| Formula | System | Theory | Remark | Result |
|---|---|---|---|---|
| Al2O3 on (0001)-oriented Al0.25Ga0.75N | Al atom (bonded to 1 O at 1.77 Å, 1 F at 1.79 Å and 2 N at 1.86 to 1.89 Å; bonded to the added F; 0.6 Å into the Al0.25Ga0.75N from the interface at the Ga face (0001) of Al0.25Ga0.75N) at an N vacancy with added F (charge 0; 0.6 Å into the Al0.25Ga0.75N from the interface at the Ga face (0001) of Al0.25Ga0.75N) in a stack | r2SCAN ΔSCF on HSE06 geometries | atoms' shifts narrowly missed their lab check; one small model of the interface; the glass has partly ordered; the frozen core made Al's shifts 12% off in test molecules | Al 2p binding energy minus its average over interior sites of the Al0.25Ga0.75N without the defect 1.06 eV |
| reaction RuCl(a) → Ru(a) + Cl(a) on RuAl(110) with a mixed Al/Ru termination | - | RPBE//rev-vdW-DF2 | - | activation energy from the adsorbed reactant 0.76 eV |
| an In vacancy near the interface of Al2O3 on cation-terminated In0.5Ga0.5As(001) | 6.4 Å into the In0.5Ga0.5As from interface 2, the lower cation-terminated (001) face of In0.5Ga0.5As against Al2O3, at a site bonded to 4 As | HSE06 hybrid DFT | one site in one model; the defect moves or rebonds away from this site | total spin magnetic moment (q = +1) 0.00 Bohr magnetons; shortest As–As internuclear distance across the vacancy with defect charge q = +1 2.47 Å |
| baddeleyite-type HfO2 | W–vacancy complex (W_Hf–v_O), 3-fold Hf-coordinated O site, mean distance 2.08 Å, total magnetic moment 2 μB for q = -2 and 1 μB for q = -3 | r2SCAN meta-GGA | the spin is unsure; such energies were too low in their lab check | vertical excitation energy from the defect level to the CBM, initial charge state -3 1.14 eV |
| Ti diffusion in fcc Rh along the Σ3 (112) symmetric tilt grain boundary with tilt axis [1-10] | - | r2SCAN meta-GGA | this method missed its lab check | activation energy for migration of the Ti–vacancy pair on Rh sites along [1-10] 1.20 eV; activation energy for migration of the Ti–vacancy pair on Rh sites along [11-1] 1.22 eV; migration energy of the Ti interstitial or interstitialcy along [1-10] 0.61 eV; migration energy of the Ti interstitial or interstitialcy along [11-1] 1.02 eV |
| hydroxylated monoclinic ZrO2(001), with 7.5 bridging OH per nm² | N atom (in C12H29N3Ta; bonded to 2 C and Ta) of the adsorbed product of the step O-H* + Ta(NtBu)(NEt2)3 → O-Ta(NtBu)(NEt2)2* + HNEt2, coverage 0.93 per nm² | r2SCAN+rVV10 | the product may have lower forms | smallest bond length d(N–C) 1.46 Å; max. N-C bond distance 1.47 Å; internuclear distance of the nitrogen-tantalum bond 2.02 Å; height above the topmost non-hydrogen atom of the adsorbate-free surface 2.6 Å |
| product complex for the gas-phase protonolysis reaction TaH3Br2 + H2 → TaH4Br + HBr | spin multiplicity 1 | ωB97X-D3(BJ) | - | distance between the Ta and Br atoms whose bond is broken in the reaction 2.72 Å; Ta-Br MBO (bond broken on reaction) 0.43; scissile H–H bond distance 2.79 Å; Mayer bond order of the H-H bond cleaved in the reaction 0.00; d(Ta–H) for the bond formed by the reaction 1.77 Å; Mayer bond order (MBO) of the Ta–H bond created during the reaction 0.97 |
| unsupported (100) nanosheet comprising 6 cationic layers of orthorhombic Pbcn-Hf0.5Zr0.5O2 | indexed with a = 4.9 Å, b = 5.7 Å, c = 5.2 Å, alternating Hf/Zr layers, coverage of 1 HF per 30 Å² surface cell on each side | r2SCAN+rVV10 | not checked against measurements; the bare film is only metastable | total-energy change on adsorption per HF added to the pristine slab (negative if stabilizing) -2.728 eV |
| reaction SiH3N(CH3)2* → SiH2N(CH3)2* + H* on Si-terminated MnP-type RhSi(011) (axes b < a < c) precovered with 3.8 PF3 per nm² | surface cell area 1.58 nm² | harmonic transition-state theory on r2SCAN+rVV10//rev-vdW-DF2 | the same calculation in rev-vdW-DF2 missed its lab check on clean surfaces' barriers; the layer rearranges into a higher form than its reference, and a lower one may exist; an adsorbed state may be short-lived; it may split as it lands; may be too fast, as any rise to the separated fragments isn't counted | log10(k_1/s⁻¹), forward step, T = 200 °C 12.8; log10(k_1/s⁻¹), forward step, T = 300 °C 12.9; log10(k_1/s⁻¹), forward step, T = 400 °C 12.9 |
| adsorbate-free Ir(111) | band of the C-H stretch of CH3 bonded to C (the higher in wavenumber of 2 such; one mode per cell) at the reacting site after the step Pt(MeCp)Me3 → Pt(MeCp)Me2* + Me*, cell area 1.0 nm² | rev-vdW-DF2 | other bonds also changed, which the equation doesn't show; the product may have lower forms | bond length averaged over the stretching bonds 1.102 Å |
| transition state of the gas-phase ligand metathesis of NiCl2 with SiH2Cl2 yielding NiHCl and SiHCl3 | on the triplet potential energy surface, elementary step 2 of 2 | ωB97X-D3(BJ) | - | d(Si–Cl) for the bond formed by the reaction 2.08 Å; Mayer bond order (MBO) of the Si–Cl bond created during the reaction 1.04 |
| GaN (P63mc) with Cl on 1.39% of the N sites (6.1×10²⁰ cm⁻³) | periodic array of neutral dopants, at the undoped r2SCAN lattice, no spin-orbit coupling | LAK on r2SCAN geometries | not checked against measurements | dopant-induced VB edge shift (host-core reference) -0.047 eV; retained spectral weight at the valence band maximum (VBM) 97 %; Cl contribution to the valence band maximum 0.1 %; shift of the conduction band minimum on doping, referenced to the host atomic cores -0.080 eV; CBM spectral weight 98 %; Cl-projected weight of the conduction-band edge 0.4 % |
| the reaction 1/2 [Cu(Me-amd)]2(g) + 1/2 chd(g) → Cu(s) + HMe-amd(g) + 1/2 C6H6(g) | HMe-amd: N,N'-dimethylacetamidine, Me-amd: N,N'-dimethylacetamidinate, chd: 1,3-cyclohexadiene | ωB97M-V with measured sublimation enthalpies | this method missed its lab check | heat of reaction at 298 K (ΔH) -0.77 eV |
| CH3N(CH2)CH2CH2N(CH3)CH3* → CH3N(CH)CH2CH2N(CH3)CH3* + H* on the Al-terminated Ni2Al3(10-11) surface | - | harmonic transition-state theory on RPBE//rev-vdW-DF2 | the barrier may be too low, as DFT didn't follow the whole path | log10(k_1/s⁻¹), forward step, T = 200 °C 5.0; log10(k_1/s⁻¹), forward step, T = 300 °C 6.6; log10(k_1/s⁻¹), forward step, T = 400 °C 7.8; log10 k_b (s⁻¹ per site, unit coverages) at 300 °C 6.6 |
| acid dissociation [Zn(C3H4N2)2(H2O)4]²⁺ ⇌ [Zn(C3H4N2)2(OH)(H2O)]⁺ + 2 H2O + H⁺ in water | ligand, in any protonation state: imidazole | PBE0-D3(BJ)/SMD//B3LYP-D4 with no outer waters and a literature proton hydration energy | the same calculation in ωB97M-V/SMD missed its lab check; the method's mean absolute error on like measurements is 4.1 log units | acid ionization constant (pK_a) at 25 °C 5.2 |
| 5-layer stack of InSe in AbbA BccB CaaC BccB CaaC stacking | anion positions in capital letters, lowest atomic plane first | optB86b-vdW | not checked against measurements | change in average atomic-site electrostatic potential from layer 1 to layer 2 (numbered from the bottom up) 11.5 mV; change in average atomic-site electrostatic potential from layer 2 to layer 3 (numbered from the bottom up) -6.3 mV; change in average atomic-site electrostatic potential from layer 3 to layer 4 (numbered from the bottom up) 10.7 mV; change in average atomic-site electrostatic potential from layer 4 to layer 5 (numbered from the bottom up) -30.2 mV |